Crystal, Symmetry, System, Method, Remark, Result
corundum (Al2O3), -, "defect pair of a C dopant on an O site and a Zn dopant on an Al site, charge -1, spin 1, about C1 symmetry, nucleus: Al with 5 O at 1.86 to 1.99 Å and 1 C at 1.94 Å, 1.94 Å from the atom with the most spin", PBEsol on HSE06 geometries, the isotropic part lacks core polarization, isotropic ²⁷Al hyperfine coupling a 29.5 MHz; axial ²⁷Al hyperfine coupling b (A∥ = a + 2b) 4.89 MHz
"HfCl4 + HN(CH3)2 → Hf(N(CH3)2)Cl3 + HCl (protonolysis, gas phase)", -, -, PBE0-D3(BJ)//ωB97X-D3(BJ), the same calculation in ωB97M-V missed its lab check on transition metals' reaction enthalpies, reaction enthalpy at 298 K 63.0 kJ/mol
acetylacetone (enol) adsorbed on bare amorphous HfO2, -, "molecular adsorbate, areal density 0.84 nm⁻²", r2SCAN+rVV10, "one small patch, and a learned potential made the glass; at best metastable, as a reacted form is lower in r2SCAN+rVV10", deformation energy of the surface 1.59 eV; deformation energy of the adsorbate 3.03 eV; interaction energy of the deformed adsorbate and surface -7.01 eV; nonlocal dispersion term of the adsorption energy -0.53 eV
gas-phase dissociation Pt(OH)(hfac)⁺ → Pt(OH) + hfac⁺ (rearranged), -, hfac: hexafluoroacetylacetonato, ωB97M-V//ωB97X-D3(BJ), not checked against measurements, dissociation energy at 0 K 4.69 eV
gas-phase formation of SiI2(NH2)2 and H2 from SiHI2NH2 and NH3 by protonolysis, -, -, ωB97X-D3(BJ), -, Si-N distance (new bond in the first product) 1.69 Å; Si-N Mayer bond order (new bond in the first product) 1.33; Hirshfeld charge on the Si in the first product 0.34 e; H-H distance (new bond in the second product) 0.76 Å; H-H Mayer bond order (new bond in the second product) 1.00
1 ML H(fcc)/Ru(0001), -, "C atom (in C12H33HfN4, which has no bond to the surface; bonded to 3 H and C; one of 4 alike) of reacted Hf(NEtMe)4 (turned into C12H33HfN4 (with H from the slab, with no bond to the surface)), adsorbate coverage of 0.63 per nm²", r2SCAN on r2SCAN+rVV10 geometries, other products may be lower, Bader charge of C (ground state) 0.04 e; range of the initial-state C 1s shifts over the like atoms (highest less lowest) 0.45 eV
amorphous Ga-Zn oxide (Ga:Zn = 1:1), -, "Zn atom (bonded to 3 O and 1 H; to 4 O without the defect; 1.72 Å from the defect) at interstitial H (charge -1; as H on metal; nearest metals Zn at 1.7 Å, Zn at 1.7 Å, Zn at 3.2 Å, Ga at 3.3 Å and Ga at 3.3 Å)", HSE06 on r2SCAN geometries, such values missed their lab check; a learned potential made the glass; usually not the lowest form at this charge, quadrupole coupling C_Q of ⁶⁷Zn -10.4 MHz
"SiF4 adsorbed on Si-terminated RhSi(011) (MnP type, axes b < a < c) carrying 15.2 preadsorbed Si per nm²", -, 1.58 nm² surface supercell, r2SCAN+rVV10//rev-vdW-DF2, the same calculation in rev-vdW-DF2 missed its lab check on clean surfaces, adsorption energy (negative if bound) -0.29 eV; change in adsorption energy from the clean surface (positive if weaker) 0.02 eV
"aqueous Si(OSiH3)(OH)2-OSiH3 + F⁻ reaction (Si–O cleavage, SiO2 cluster model)", -, "without additional explicit water molecules, etchant 1 mol L⁻¹, associative route", ωB97M-V/SMD//B3LYP-D4, this method missed its lab check; with so few waters the barrier may be far off, "Gibbs energy barrier at 25 °C (largest rise from the reactants or any minimum reached first) 43.1 kJ/mol; log10 of the Eyring rate per bond in s⁻¹ (25 °C, 1 mol/L of etchant) 5.2"
In-Ga-O in the amorphous phase (In:Ga at. ratio 3:1), -, "O atom (bonded to 3 In; 3.23 Å from the defect) at interstitial H (charge -1; as H on metal; nearest metals In at 1.8 Å, In at 1.9 Å, In at 3.0 Å, In at 3.1 Å and In at 3.1 Å)", DFT (r2SCAN), "not checked against measurements; a learned potential made the glass; usually not the lowest form at this charge; without the cell's charged background, about 0.2 eV higher per unit of positive charge; with the core hole its sign may differ", initial-state O 1s binding-energy shift (relative to its element's mean in the defect-free film) -0.26 eV; initial-state O 1s binding-energy shift (relative to the same atom without the defect) -0.17 eV
"amorphous H12Si108 (a-Si:H, 10 at.% H)", -, "reaction Si-H + HCl → Si-Cl + H2 of one molecule with one Si-H bond, low-product site with a 1.5 Å Si–H bond, target Si bound to 1 H and 3 Si, leaving H bound to 1 Si", PBE0-D3(BJ) on r2SCAN+rVV10 geometries, not checked against measurements; a learned potential made the glass; some cells of the glass have a lower form, energy of the molecule beside the bond before it reacts (relative to the free gas and the empty glass) 0.07 eV
the reaction Al(CH3CH(CH2)CH3)(EtCp)* → Al(CH3CH(CH2)CH3)* + (EtCp)* on Al/Ru-terminated RuAl(110), -, -, harmonic transition-state theory on optB88-vdW//rev-vdW-DF2, the same calculation in rev-vdW-DF2 missed its lab check on barriers, "log10 of the backward rate constant in s⁻¹ (300 °C, per site at unit coverages) 8.6"
rutile TiO2, "P4_2/mnm, #136", "Mn dopant on a Ti site, charge 0, spin 3/2, about D2h symmetry, nucleus: O with 1 Mn at 1.93 Å and 2 Ti at 1.94 to 1.99 Å, 1.93 Å from the atom with the most spin, mean of 2 alike", DD-PBE0 on HSE06 geometries, -, isotropic ¹⁷O hyperfine coupling a 2.16 MHz; axial ¹⁷O hyperfine coupling b (A∥ = a + 2b) 2.14 MHz; quadrupole coupling eQVzz/h of ¹⁷O -4.13 MHz; net spin on the atom (in its Voronoi cell) 0.002 electrons
wurtzite ZnO, P63mc, "Ag on Zn's site next to Li on Zn's site, charge -1, spin 1/2, about Cs symmetry, nucleus: Zn with 4 O at 1.94 to 1.99 Å, 3.0 Å from the atom with the most spin, mean of 2 alike", hybrid DFT (HSE06), the isotropic part lacks core polarization, isotropic ⁶⁷Zn hyperfine coupling a -3.83 MHz; axial ⁶⁷Zn hyperfine coupling b (A∥ = a + 2b) -0.53 MHz
Ge-O bond-breaking reaction in wet etching of Ge silicate by aqueous H3PO4 (cluster model GeF3-OSi(OH)3), -, "associative pathway, 3 additional explicit waters, etchant concentration 1 mol/L", ωB97M-V/SMD//B3LYP-D4, this method missed its lab check, electronic energy of the reactant complex relative to the separated reactants -60.2 kJ/mol; electronic energy of the first intermediate relative to the separated reactants (adduct) -66.1 kJ/mol; electronic energy of the second transition state relative to the separated reactants (H transfer) -57.7 kJ/mol; electronic energy of the second intermediate relative to the separated reactants (adduct) -105.8 kJ/mol; electronic energy of the third transition state relative to the separated reactants (Ge-O forms) -95.7 kJ/mol; electronic energy of the third intermediate relative to the separated reactants (adduct) -135.5 kJ/mol
amorphous oxide with a metal composition of In:Ga:Zn = 5:1:3, -, "O atom (bonded to 2 In and 2 Zn; 3.07 Å from the defect) at two interstitial H from a split H2 (charge 0; as one H on metal and a hydroxyl; the metals nearest to either H are Zn at 1.7 Å, Zn at 2.0 Å, In at 2.5 Å, In at 2.6 Å and In at 2.6 Å)", DFT (r2SCAN), such values missed their lab check; a learned potential made the glass, quadrupole coupling C_Q of ¹⁷O 3.14 MHz; field-gradient asymmetry η 0.54